Compound & Functional & Remark & Reaction energy relative to isolated adsorbed species, without coadsorbate interactions [eV] \\
\hline
the reaction SiHN(CH3)2* → N(CH3)2* + SiH* on Ni/Si-terminated NiSi(010) (axes b < a < c) & RPBE//rev-vdW-DF2 & not checked against measurements & 0.16 \\